When XeF₂/wz-ZnO(10-10) (clean) (molecular adsorbate, areal density 0.75 nm⁻²) is calculated with HSE06-D3//r2SCAN+rVV10 (remark: not checked against measurements; at best metastable, as a reacted form is lower in r2SCAN+rVV10), the binding energy to the surface (negative if bound) is -0.80 eV.
When gaseous La(OEt)3 (name: triethoxolanthanum) is calculated with ωB97M-V//ωB97X-D3(BJ), the La 6s contribution to the orbital occupied by the extra electron at the optimized anion geometry is 47 %, the La 5d contribution to the orbital occupied by the extra electron at the optimized anion geometry is 16 %, the added-electron orbital character not attributable to occupied free-atom shells (geometry-optimized anion) is 34 % and the root-mean-square (RMS) radius of the orbital occupied by the extra electron in the geometry-optimized anion is 3.2 Å.
When the Mg_Si–Cuᵢ complex in quartz (silicon(IV) oxide) in P3₂21, No. 154 (charge +2, spin 3/2, about C1 symmetry, nucleus: Si with 4 O at 1.59 to 1.68 Å, 1.68 Å from the atom with the most spin) is calculated with HSE06, the net unpaired spin inside the atomic Voronoi polyhedron is -0.014 electrons, the local s-channel spin population (PAW-sphere projection) is -0.004 electrons, the p-projected spin magnetization within the atom's PAW sphere is -0.011 electrons and the d-projected spin magnetization within the atom's PAW sphere is -0.003 electrons.
When the AlH₃–F bond-breaking step AlH₃F* → AlH₃* + F* on Al-terminated D023-ZrAl₃(110) is calculated with rev-vdW-DF2 (remark: this method missed its lab check), the forward barrier E_a,fwd, referenced to the adsorbed reactant is 0.19 eV.
When an ordered monolayer of the carboxylic acid C13H26O2 (R-COOH → RCOO* + ½ H2, R = dodecyl) on unfunctionalized RuAl(110) (packing density 3.99 molecules/nm², 1 per supercell) is calculated with optB88-vdW on rev-vdW-DF2 geometries (remark: this kind of calculation missed its lab check; r2SCAN+rVV10's magnetism here may be an artefact; such changes were mostly too negative; noisy by about 0.05 eV), the work function shift ΔΦ on coating is -1.05 eV.
When the V_O–Hᵢ complex in monoclinic hafnium(IV) oxide in P2₁/c, No. 14 (at the O site with 4 Hf neighbors (average distance 2.20 Å), spin moment 0 μB in the -1 charge state and 1 μB in the -2 charge state) is calculated with HSE06 (remark: the host also self-traps holes; such energies were too low in their lab check), the vertical emission energy for radiative capture of a hole by the defect in charge state -2 is 4.67 eV.
When an O atom (neighbours Ga at 1.80 Å (which has 4 O), Zn at 1.92 Å (4 O), Zn at 1.93 Å (5 O)) in amorphous Ga-Zn-O with Ga:Zn = 2:1 (defect-free, melt-quenched sample 2, broadened by 1 eV, energy scale aligned to the experimental peak of ZnO) is calculated with r2SCAN with a full core hole (remark: not checked against measurements; a learned potential made the glass), the cross section at the 1st of 2 maxima in the O K-edge NEXAFS spectrum is 1.00 Mb and the oxygen K-edge photoabsorption cross section at peak 2 of 2 is 0.37 Mb.
We ran harmonic transition-state theory on optB88-vdW//rev-vdW-DF2 on the surface reaction H₂O₂(ads) → 2 OH(ads) on Mo(110) with 2.3 preadsorbed Cp ligands per nm² (lateral cell area: 1.75 nm²) (remark: the same calculation in rev-vdW-DF2 missed its lab check on clean surfaces' barriers; no saddle, as the path falls straight to the products; may be too fast, as any rise to the separated fragments isn't counted; a reactant or product has no intact minimum) and found that its log10 of the reverse reaction rate per site in s⁻¹ at unit coverages and 300 °C is -31.2.
When the Ga_Al–Cuᵢ complex in α-aluminum(III) oxide in R-3c, No. 167 (charge 0, spin 1/2, about C3 symmetry, nucleus: Al with 6 O at 1.84 to 1.99 Å, 3.35 Å from the atom with the most spin, mean of 3 alike) is calculated with HSE06 (remark: this charge is never the stable one; the isotropic part lacks core polarization), the isotropic component of the aluminum-27 hyperfine interaction is 4.22 MHz and the ²⁷Al anisotropic hyperfine constant b (A∥ = a + 2b) is 0.33 MHz.
When the first intermediate of Si–O bond scission in SiF₃-OSi(OH)₃ (SiO₂ cluster model) by HF in water (1 further explicit water, etchant at 1 mol/L, associative path; at this point: adduct) is calculated with ωB97M-V/SMD//B3LYP-D4, the WBI(Si–O_leaving) is 0.67, the partial charge on the central Si from IAO population analysis is 2.07 e and the intrinsic atomic orbital (IAO) charge of the departing oxygen is -1.03 e.
When the Sc_Al–V_N complex in AlN (aluminium nitride) (charge -1, spin 1, about Cs symmetry, nucleus: Sc with 3 N at 2.11 to 2.16 Å, part of the defect and with the most spin) is calculated with HSE06 (remark: transition-metal guests' couplings missed their lab check; the orbital term is left out, and may be large), the isotropic component of the ⁴⁵Sc hyperfine interaction is 10.4 MHz and the axial ⁴⁵Sc HFC parameter b (A_∥ = A_iso + 2b) is 5.56 MHz.
When V_In at the In core of the perfect 60° dislocation in InP (indium monophosphide) in F-43m, No. 216 (Burgers vector 1/2⟨110⟩, line along ⟨110⟩, glide plane (111), core structure: glide set, with a 5/7 ring and a single period, one defect per 16.7 Å of line) is calculated with dielectric-dependent r2SCAN hybrid on r2SCAN geometries (remark: the same calculation in r2SCAN missed its lab check in Si; includes the potential of a charged line, which depends on the cell; a neighbour fills the vacancy at the core or in the bulk), the binding energy to the dislocation (positive = attractive) for a mid-gap Fermi level, charge state -1 at the core and +1 in the bulk is 2.18 eV.
We ran r2SCAN with semicore states on an O atom (bonded to 1 In, 1 Ga and 2 Zn at 1.84 to 2.15 Å) in amorphous In-Ga-Zn oxide (In:Ga:Zn = 2:1:3) (defect-free, quenched sample 7) (remark: such values missed their lab check; a learned potential made the glass) and found that its ¹⁷O QCC (C_Q) is -2.36 MHz.
When gaseous MoClBr (name: bromochloromolybdenum) is calculated with binary-encounter-Bethe (BEB) theory on G0W0 levels//ωB97X-D3(BJ) (remark: not checked against measurements), the σ_ion (total, electron impact, 10 eV) is 0.188 Å², the σ_ion (total, electron impact, 12 eV) is 0.984 Å², the σ_ion (total, electron impact, 15 eV) is 3.42 Å², the σ_ion (total, electron impact, 20 eV) is 6.83 Å², the σ_ion (total, electron impact, 30 eV) is 10.8 Å² and the σ_ion (total, electron impact, 50 eV) is 13.4 Å².
When the transition state of the gas-phase protolysis Pt(CH3)2CpI + HI → Pt(CH3)CpI2 + CH4 (step 1 of 2 along the singlet reaction coordinate) is calculated with ωB97X-D3(BJ), the Pt–C distance (bond broken in the reaction) is 2.24 Å, the Mayer bond order (MBO) of the Pt–C bond cleaved during the reaction is 0.60, the H–I distance (bond broken in the reaction) is 2.15 Å, the Mayer bond order (MBO) of the H–I bond cleaved during the reaction is 0.48, the Pt–I separation for the bond created by the reaction is 3.74 Å and the Pt-I MBO (bond formed on reaction) is 0.08.
We ran PBE0-D3(BJ)/SMD//B3LYP-D4 with no outer waters on the aqueous conversion of [Sn(NH2OH)(OH)(H2O)2]⁺ (distorted seesaw, singlet, ligand bound by 1 O on N, protonated at amine N) to [Sn(NH2OH)(OH)(H2O)]⁺ (trigonal pyramidal, singlet, ligand bound by 1 O on N, protonated at amine N) (balanced by liquid water; ligand, in any protonation state: hydroxylamine) (remark: not checked against measurements) and found that its standard Gibbs free energy change at 25 °C is -3.9 kJ mol⁻¹.
We ran r2SCAN+rVV10 on wurtzite ZnO with In on 8.33% of the cation sites and compensating vacancies on 4.17% of the cation sites (stress-free, one quasi-random Zn42In4O48 cell) (remark: this method missed its lab check) and found that its ordinary component of the high-frequency dielectric tensor, E ⊥ c is 4.45 and its electronic dielectric constant along [0001] is 4.48.
We ran r2SCAN with half a core hole on an O atom (of a hydroxyl; neighbours Ga at 1.94 Å (which has 4 O), Zn at 2.11 Å (4 O), In at 2.24 Å (6 O); H at 0.974 Å; 0.97 Å from the defect) at interstitial H (charge +1; as a hydroxyl; nearest metals Ga at 2.3 Å, Zn at 2.6 Å, In at 2.6 Å, Zn at 3.1 Å and Zn at 3.4 Å) in a-InGaZnO₄ at a low density of 5.24 g/cm³ (broadening = 1 eV, energy calibrated to expt. ZnO peak) (remark: such values missed their lab check; a learned potential made the glass) and found that its O K-edge XANES onset energy at σ = 0.25 Mb is 534.84 eV, its centroid energy of the O K-edge absorption spectrum between 528 and 548 eV is 540.34 eV, its O K-edge XANES peak energy (peak 1 of 2) is 538.2 eV and its O K-edge absorption peak energy (2nd of 2 peaks) is 542.4 eV.
When Au_Ba in tetragonal barium metatitanate is calculated with r2SCAN with HSE06 band edges (remark: the perfect host is probably unstable at 0 K; spin-orbit coupling matters here, and is left out; less sure for a partly filled d or f shell; the host's gap is unsure; this method missed its lab check), the E(+/−) - E_VBM is 1.77 eV and the E_CBM - E(+/−) is 1.54 eV.
We ran RPBE ΔSCF on r2SCAN+rVV10 geometries on a surface W atom (bonded to O and 10 W, and to N of the adsorbate; 1.0 Å below the adsorbate-free surface's top heavy atom) beside the adsorbed product of the step SiH3(NiPr2) → SiH3* + NiPr2* on 0.5 ML O(3-fold hollow)/W(110)-(2×1) (adsorbate coverage of 0.88 per nm²) (remark: its lab check passed, but had no case like this; the product may have lower forms) and found that its BE(W 4f7/2) relative to the Fermi edge with single-line experimental calibration is 31.70 eV and its XPS chemical shift of W 4f7/2 from the substrate component is 0.31 eV.
When the reaction F* + BF2* → BF3 (ligand's removal by a reducing agent's fragment; following BF3 → BF2* + F*; the grafted B is bonded to one Al of the surface) on Al(111) surface, no adsorbates or surface termination groups (lateral cell area of 1.10 nm²) is calculated with r2SCAN+rVV10 (remark: not checked against measurements), the activation energy is 0.03 eV and the reverse activation barrier measured from the adsorbed final state is 0.08 eV.
When a Zn atom (bonded to 4 O; to 3 O without the defect; 3.46 Å from the defect) at an O vacancy holding one H (charge +1; as H on metal; the missing O was bonded to 2 Ga and 1 Zn; nearest metals Ga at 1.9 Å, Ga at 2.0 Å, Zn at 2.6 Å, Zn at 3.0 Å and Zn at 3.4 Å) in amorphous Ga-Zn-O with Ga:Zn = 1:5 is calculated with LAK on r2SCAN geometries (remark: such values missed their lab check; a learned potential made the glass; the sign means little, as η is near 1), the ⁶⁷Zn NQCC (C_Q) is 36.8 MHz.
We ran r2SCAN on an O vacancy with one H 3.6 Å away (charge 0; as H on metal; the missing O was bonded to 1 Ga and 3 Zn; the metals nearest to the vacant site are Zn at 1.4 Å, Ga at 1.8 Å, Ga at 3.2 Å, Zn at 3.4 Å and Ga at 3.6 Å) in In-Ga-Zn oxide (amorphous, 1:3:2 metal atomic ratio) (remark: not checked against measurements; a learned potential made the glass; this form is never the stable one in HSE06) and found that its square root of the second central moment of the full EPR spectrum due to In, Ga and H hyperfine interactions is 63.2 mT, its root-mean-square width of the entire electron spin resonance spectrum arising from indium, gallium and hydrogen hyperfine interactions (neglecting the nucleus that broadens it most) is 4.3 mT and its normalized participation ratio of the spin density (~170-atom cell) is 0.035.
We ran ωB97M-V/SMD//B3LYP-D4 on aqueous-phase OH⁻ attack cleaving the Ge–N linkage of the GeF₃-NH₂ cluster representing an oxidized germanium nitride surface (plus 3 explicit H2O, etchant conc. 1 M, proceeding associatively) (remark: this method missed its lab check) and found that its gas-phase electronic energy component of the Gibbs free energy of activation at 25 °C is 30.8 kJ mol⁻¹, its continuum solvation contribution to the Gibbs energy of activation at 25 °C is 25.2 kJ mol⁻¹, its ΔZPE term of the free-energy barrier ΔG‡ at 25 °C is -7.7 kJ mol⁻¹, its thermal contribution to the activation enthalpy (excluding zero-point energy) at 25 °C is 1.9 kJ mol⁻¹ and its contribution of the entropy of activation to ΔG‡ at 25 °C (−TΔS‡) is -4.6 kJ mol⁻¹.
We ran TASK on r2SCAN+rVV10 geometries on a Pca2_1 Hf₀.₅Zr₀.₅O₂(111) ferroelectric capacitor with Rh(111) electrodes under short-circuit boundary conditions (6 cation planes thick, ordered alloy, fcc Rh strained to fit the film, abrupt single-domain model, polarization counted from cubic fluorite, with 1/2 H added for each outermost cation at its top interface, at the top electrode) (remark: the same calculation in r2SCAN+rVV10 missed its lab check; includes any change in the interface's bonding) and found that its electron barrier with polarization pointing away from the electrode minus that with it pointing toward the electrode is 0.01 eV.
When the homogeneous gas reaction in which BBr₃ and Al(C₂H₅)₃ swap ligands to yield BBr₂CH₂CH₃ and Al(C₂H₅)₂Br is calculated with PBE0-D3(BJ)//ωB97X-D3(BJ) (remark: not checked against measurements), the 298 K activation enthalpy for the singlet channel measured from the separated-reactant asymptote is -9.6 kJ mol⁻¹.
We ran PBEsol on HSE06 geometries on the Li_Ga–Li_Ga complex in beta-gallium sesquioxide in C2/m, No. 12 (charge -1, spin 1/2, on the Ga site with 4 O at a mean 1.84 Å and the Ga site with 4 O at a mean 1.84 Å, about C2 symmetry, nucleus: Ga with 6 O at 1.92 to 2.11 Å, 4.46 Å from the atom with the most spin, mean of 2 alike) (remark: the isotropic part lacks core polarization) and found that its Fermi contact term for ⁶⁹Ga is -1.92 MHz and its ⁶⁹Ga anisotropic hyperfine parameter b (A∥ = a + 2b) is 0.15 MHz.
When Zn_Si in Si (elemental silicon) is calculated with HSE06, the r_min(Zn–Si), charge state q = -1 is 2.33 Å, the displacement of Zn from the lattice site in charge state -1 is 0.04 Å, the r_min(Zn–Si), charge state q = -2 is 2.33 Å and the displacement of Zn from the lattice site in charge state -2 is 0.03 Å.
When SrHfO₃ (perovskite, 8 f.u.) with In-for-Hf substitution (×1) and interstitial H (×1) (lowest-energy configuration found, zero stress, space group P1, pseudocubic axes a ≤ b ≤ c, single-domain response at 0 K and constant strain) is calculated with r2SCAN+rVV10 with PBEsol's Born charges and ε∞ (remark: this method missed its lab check), the orientationally averaged static dielectric constant is 25.3, the static relative permittivity along the a axis is 23.1, the b-axis static dielectric constant is 24.2 and the static permittivity ε_c is 28.5.
When the reaction cyclo[C(CH3)(SiCl)CHCHCHCH]* → (MeCp)* + SiCl* on Si-terminated ZrSi2(021) (axes c < a < b) is calculated with rev-vdW-DF2 (remark: this method missed its lab check), the forward barrier E_a,fwd, referenced to the adsorbed reactant is 0.23 eV.
When the reaction of HF with SiF₂(OH)(GeH₃) in water to give SiF₃(OH) and GeH₄ (1 mol dm⁻³ in pure water, undissociated forms, no explicit solvent) is calculated with ωB97M-V/SMD//B3LYP-D4 (remark: checked against only a few measurements; the continuum hydrates HF too weakly), the change in Gibbs energy on reaction at 25 °C is -127.9 kJ mol⁻¹ and the electronic reaction energy is -120.4 kJ mol⁻¹.
We ran DD-PBE0 on HSE06 geometries on Hg_Ti in tetragonal strontium titanium trioxide in I4/mcm, No. 140 (-1 charge state, S = 1/2, symmetry close to C1) (remark: this charge is never the stable one; some of the distortion may be the host's own) and found that its total net spin on mercury atoms is 0.27 electrons, its total net spin on oxygen atoms is 0.70 electrons, its total net spin on strontium atoms is -0.01 electrons and its total net spin on titanium atoms is 0.04 electrons.